Relaxed structures from a DFT study of these cases:
- an O vacancy with 2 N in place of 2 O beside it near the interface of amorphous SiO2 on amorphous InGaZnO4 (model 2)
- an O vacancy near the interface of amorphous SiO2 on amorphous InGaZnO4 (model 2)

They can include metastable forms and reference structures, such as a clean host or a free molecule. Learned potentials proposed many of the starting structures, and made any amorphous part.

A periodic cell (Ga20In20O150Si35Zn20), relaxed in r2SCAN:
245
Lattice="11 0 0 0 11 0 0 0 26.7144" pbc="T T T"
In 0.012 9.017 -0.003
In 8.302 5.802 0.095
O 1.373 6.956 0.074
O 3.474 9.06 0.101
Zn 8.866 1.037 0.229
O 6.904 1.354 0.247
Zn 10.477 3.337 0.548
O 7.189 3.898 0.506
O 6.61 6.94 0.713
O 6.752 9.502 0.828
O 9.73 7.572 0.984
O 9.681 10.467 0.971
Ga 2.53 10.517 1.112
Zn 2.83 7.68 1.348
Zn 5.968 0.194 1.52
Zn 2.14 2.636 1.565
Zn 0.013 6.186 1.551
O 1.305 9.181 1.732
O 9.41 2.253 1.822
O 3.937 6.165 1.765
O 0.746 4.159 1.855
O 4.125 10.961 1.926
O 1.541 0.882 2.039
In 8.493 9.021 2
O 9.004 5.245 2.067
Zn 10.585 0.568 2.372
In 7.796 3.413 2.563
In 5.678 6.716 2.64
O 3.137 3.329 2.99
O 1.178 6.75 3.022
O 6.37 2.058 3.225
In 2.71 5.327 3.261
O 7.503 7.597 3.334
O 3.368 8.552 3.302
O 6.335 10.363 3.432
Ga 1.467 8.529 3.56
In 10.961 3.545 3.704
O 6.661 5.081 3.654
Ga 4.47 10.037 3.65
O 9.281 9.987 3.688
Zn 4.545 2.346 3.813
Ga 8.493 5.921 3.766
Zn 1.899 0.788 4.131
O 0.13 1.576 4.131
O 9.101 4.11 4.397
O 3.778 0.59 4.5
Ga 6.959 0.758 4.473
O 4.208 6.199 4.586
O 1.02 10 4.599
O 9.618 6.945 4.833
Zn 8.51 8.596 4.813
Zn 10.035 0.175 5.067
O 1.354 4.616 5.051
O 8.523 1.379 5.168
Ga 5.627 5.071 5.298
O 4.46 3.566 5.417
O 4.632 9.149 5.453
O 1.617 7.739 5.59
Ga 3.527 7.651 5.579
Ga 2.688 3.638 6.01
O 6.076 0.865 6.105
In 0.079 6.24 6.116
O 6.421 6.587 6.204
O 2.253 1.857 6.282
In 8.805 3.088 6.349
O 6.846 4.064 6.445
O 7.879 9.294 6.463
Ga 0.999 9.462 6.451
In 4.119 0.147 6.589
Zn 6.017 8.447 6.705
O 10.859 10.945 6.842
Zn 5.942 2.557 7.182
O 9.272 5.141 7.157
Ga 0.767 1.458 7.346
O 10.647 2.904 7.342
O 2.51 10.011 7.344
Ga 7.459 5.66 7.41
O 3.797 7.234 7.376
Zn 7.178 0.019 7.635
O 10.695 8.316 7.571
O 3.059 4.332 7.678
Ga 8.875 8.658 7.876
O 0.899 5.91 8.043
O 5.461 9.909 7.993
O 7.772 1.979 8.116
O 4.64 1.599 8.25
Ga 2.81 6.05 8.423
Zn 10.639 4.473 8.536
O 8.013 7.151 8.504
Zn 3.127 2.748 8.732
In 3.692 8.993 8.807
O 1.569 1.657 9.009
O 8.172 9.898 9.082
O 6.894 4.91 9.164
Ga 0.421 7.634 9.249
O 2.228 7.593 9.557
Ga 8.432 2.496 9.77
Ga 8.5 5.934 9.909
O 3.791 5.498 10.032
O 5.089 7.88 9.961
O 9.329 4.16 10.114
O 9.897 1.418 10.169
Ga 5.426 4.587 10.198
O 10.264 6.576 10.183
O 3.31 10.584 10.228
In 4.884 0.969 10.265
Zn 9.601 10.528 10.285
Ga 0.591 2.062 10.484
O 4.225 3.042 10.48
O 0.052 9.204 10.459
In 6.819 8.809 10.624
O 1.148 3.841 10.826
O 7.187 2.05 11.081
O 7.926 7.025 11.286
Ga 2.912 4.239 11.408
Ga 4.1 7.199 11.374
In 1.732 10.072 11.469
O 5.768 10.578 11.543
Zn 10.715 4.892 11.726
O 8.477 9.71 11.762
O 1.097 1.078 11.941
O 5.876 4.854 11.957
In 9.795 8.023 12.167
O 2.984 8.484 12.224
O 3.111 5.912 12.387
O 5.562 7.903 12.539
In 7.417 0.399 12.607
Zn 7.008 3.4 12.581
O 10.974 6.439 12.775
In 6.949 6.366 13.043
O 2.937 3.429 13.102
Zn 1.653 7.188 13.153
O 0.568 9.13 13.233
In 4.516 9.603 13.258
O 8.278 4.688 13.438
O 10.592 3.569 13.548
O 6.27 2.02 13.656
In 1.232 2.225 13.652
O 2.665 10.671 13.727
O 9.031 0.78 13.779
O 8.498 7.527 13.927
In 3.635 5.041 14.234
Si 1.342 9.994 14.379
O 5.914 10.637 14.367
Si 9.403 4.141 14.512
O 5.503 6.043 14.627
O 0.323 0.181 14.859
Si 5.795 1.16 14.937
O 2.358 6.564 15.048
Si 9.673 0.086 15.054
O 9.133 9.591 15.306
O 4.289 1.546 15.383
O 8.554 3.089 15.408
Si 8.41 8.166 15.398
O 1.844 2.724 15.499
O 4.253 8.254 15.546
O 9.963 5.145 15.691
O 1.72 9.063 15.651
Si 5.501 7.203 15.781
O 6.817 8.107 15.801
Si 2.706 7.837 15.993
Si 3.266 2.519 16.143
O 6.77 1.357 16.215
O 4.038 4.049 16.179
O 9.383 0.858 16.448
Si 8.235 1.98 16.523
O 9.126 7.389 16.608
Si 9.548 5.908 17.066
O 5.2 6.326 17.115
Si 4.79 4.799 17.47
O 2.683 7.605 17.576
O 3.088 2.05 17.652
O 6.066 3.934 17.866
O 8.324 5.205 17.875
O 8.262 2.582 18.021
O 10.718 6.104 18.167
O 0.724 0.853 18.365
Si 7.555 3.938 18.521
O 3.725 4.801 18.662
Si 1.976 1.84 18.785
Si 2.669 7.95 19.159
O 9.845 9.822 19.19
O 1.362 3.244 19.288
O 3.074 9.488 19.433
Si 10.845 0.084 19.506
Si 10.941 6.58 19.706
O 1.215 7.567 19.728
O 2.868 1.125 19.934
O 3.714 7.043 19.977
O 7.464 3.942 20.131
Si 3.842 5.45 20.151
O 9.937 1.169 20.316
O 9.751 7.469 20.37
Si 9.302 9.017 20.539
O 0.969 10.494 20.528
Si 2.566 10.633 20.471
O 0.17 5.223 20.58
Si 1.271 4.037 20.697
O 5.287 5.212 20.754
O 7.71 9.038 20.901
O 2.689 4.756 21.034
Si 6.545 4.446 21.377
Si 9.367 0.61 21.737
O 7.742 0.534 21.796
O 0.985 2.912 21.821
O 9.826 10.009 21.772
O 3.183 10.522 21.929
Si 7.224 10.005 22.144
O 5.634 9.827 22.244
O 5.963 3.224 22.265
O 7.356 5.501 22.25
O 9.978 1.551 22.895
Si 4.399 10.579 22.964
Si 0.408 2.269 23.178
O 4.933 1.053 23.33
O 8.811 7.418 23.348
O 9.606 4.995 23.431
Si 8.253 5.9 23.526
Si 5.361 2.574 23.603
O 7.84 9.762 23.631
O 1.308 1.18 23.991
O 3.981 3.282 24.156
O 0.41 3.446 24.274
O 3.828 9.878 24.292
O 0.9 5.978 24.404
Si 8.828 8.69 24.351
Si 10.731 4.868 24.554
O 6.472 2.723 24.784
O 3.114 7.338 24.833
O 10.272 9.189 24.81
O 7.521 5.655 24.913
Si 3.932 8.656 25.33
O 5.501 8.284 25.377
Si 2.068 6.287 25.48
Si 1.133 1.2 25.618
Si 3.463 3.425 25.679
O 8.061 8.234 25.722
O 2.815 4.883 25.897
O 10.159 4.869 26.094
O 10.686 1.704 26.164
O 2.299 2.329 26.193
O 1.51 10.756 26.222
Si 6.33 2.794 26.406
Si 6.642 8.278 26.488
O 4.715 3.053 26.669
